Calculated properties

When tetragonal O<sub>8</sub>PVY<sub>2</sub> [No. 119] (-1% biaxial strain in the (001) plane) is calculated with PET-OMat-S (machine-learned potential), the volume is 13 Å3/atom.